DFT results

DFT-LDA run on MoWSe4, ultrathin sheet finished: valence band maximum below the vacuum level = 5.21 eV
LAK run on Mg2Cd2I5Cl3, ultrathin sheet finished: valence band maximum below the vacuum level = 6.34 eV
HSE06 hybrid DFT run on In6TeSSe4, ultrathin sheet (remark: doubtful) finished: valence band maximum below the vacuum level = 5.69 eV
rSCAN run on AlBSb2, ultrathin sheet finished: valence band maximum below the vacuum level = 5.03 eV